{"compound": "an extra H atom in amorphous W36Si14N50", "system": "in one cell, at the highest saddle of the easiest endless path, with nearby atoms W 1.68, N 1.89, N 2.15 Å away", "method": "r²SCAN", "remark": "a learned potential made the glass", "imaginary vibrational frequency of H in the fixed host, lowest of three modes [1/cm]": 469, "H vibrational frequency (host atoms fixed, middle of three modes) [1/cm]": 1111, "ν_max of the three H modes (host fixed) [1/cm]": 1994}